1. B2NP [Amm2]: PBE+D3 (remark: without LO-TO splitting) highest-frequency Γ mode without LO–TO splitting 1395 cm^-1